## perovskite potassium trifluorocobaltate(II)
r2SCAN0 results
calculated energy gap: 6.70 eV

## cubic europium(II) titanate
AM05 results
calculated energy gap: 0.00 eV